crystal; space group; system; method; remark; hole effective mass (harmonic mean over directions) [mₑ]
monoclinic Sc₂InAl₃Cd₃O₁₂; Cm, monoclinic; keeping the Sc₂InAl₃Mg₃O₁₂ lattice; DFT (LDA); doubtful; 2.672